Simulation summary

DFT-r2SCAN gives ErTiSi in P4/nmm an Er site magnetic moment without 4f moments of -0.13 μB and a Ti site magnetic moment without 4f moments of 0.67 μB.

DFT-r2SCAN predicts that S5Sm2U in Pnma has a U site magnetic moment without 4f moments of 1.85 μB.

DFT-r2SCAN gives Er3FeGe3 in Cmcm a Fe site magnetic moment without 4f moments of 2.69 μB.

DFT-r2SCAN gives Nd6O12Pu in R-3 a Pu site magnetic moment without 4f moments of 2.09 μB.

r2SCAN+rVV10 predicts that DyNpPo4 in Imm2 has a Np site magnetic moment without 4f moments of 3.76 μB.

DFT-r2SCAN predicts that CrNdOS2 in C2/m has an O site magnetic moment without 4f moments of 0.03 μB.

DFT-r2SCAN predicts that hcp Dy has a Dy site magnetic moment without 4f moments of 0.35 μB.

DFT-r2SCAN gives DyFe6Ga6 in Immm a Dy site magnetic moment without 4f moments of -0.15 μB.

DFT-r2SCAN predicts that TmFe2Ge2 in I4/mmm has a Fe site magnetic moment without 4f moments of 2.74 μB and a Ge site magnetic moment without 4f moments of -0.05 μB.

DFT-r2SCAN predicts that CdNdTl in P63/mmc has a Nd site magnetic moment without 4f moments of 0.14 μB.

r2SCAN+U+rVV10 predicts that Br6CsErMn in P312 has a Mn site magnetic moment without 4f moments of 4.57 μB.

r2SCAN+U predicts that Mn7O12Sm in Im-3 has an O site magnetic moment without 4f moments of -0.03 μB.

DFT-r2SCAN gives Ca3N6PuSm2 in C2/m a Pu site magnetic moment without 4f moments of 2.33 μB.

DFT-r2SCAN gives GeNdTi in P4/nmm a Nd site magnetic moment without 4f moments of 0.22 μB, a Ti site magnetic moment without 4f moments of 0.79 μB and a Ge site magnetic moment without 4f moments of -0.06 μB.

DFT-r2SCAN gives N2NpSmTe in P21/m a Np site magnetic moment without 4f moments of 1.83 μB and a Te site magnetic moment without 4f moments of -0.06 μB.

DFT-r2SCAN gives Er2Ti3Si4 in P41212 an Er site magnetic moment without 4f moments of 0.04 μB.

DFT-r2SCAN predicts that GaNd in Cmcm has a Nd site magnetic moment without 4f moments of 0.10 μB.

DFT-r2SCAN gives TbCo9Si2 in I41/amd a Tb site magnetic moment without 4f moments of -0.19 μB and a Si site magnetic moment without 4f moments of -0.08 μB.

r2SCAN+U predicts that B5NdNiO10 in P21/c has a Ni site magnetic moment without 4f moments of 1.73 μB.

r2SCAN+rVV10 predicts that K4Dy3PuS8 in R-3m has a Pu site magnetic moment without 4f moments of 4.71 μB.

DFT-r2SCAN predicts that N6Pm2PuSm3 in C2/m has a Pu site magnetic moment without 4f moments of 3.97 μB.

DFT-r2SCAN predicts that HoO6ReSr2 in Fm-3m has a Re site magnetic moment without 4f moments of 0.91 μB and an O site magnetic moment without 4f moments of 0.03 μB.

r2SCAN+U predicts that quadruple perovskite SmCu3Mn4O12 in Im-3 has a Cu site magnetic moment without 4f moments of -0.67 μB, a Mn site magnetic moment without 4f moments of 2.88 μB and an O site magnetic moment without 4f moments of -0.09 μB.

DFT-r2SCAN gives Al8Fe4Tb in I4/mmm a Tb site magnetic moment without 4f moments of -0.10 μB and a Fe site magnetic moment without 4f moments of 2.01 μB.